## C8H16N6NiO4 (space group P21/c)
r2SCAN+rVV10 results
average net Bader charge per Ni atom: 0.99 e
average net Bader charge per C atom: 1.14 e
average net Bader charge per O atom: -1.17 e
average net Bader charge per N atom: -1.30 e
average net Bader charge per H atom: 0.15 e

## CaCuIn2 (space group Cmcm, No. 63)
r2SCAN meta-GGA results
average net Bader charge per Ca atom: 1.36 e
average net Bader charge per Cu atom: -0.67 e
average net Bader charge per In atom: -0.35 e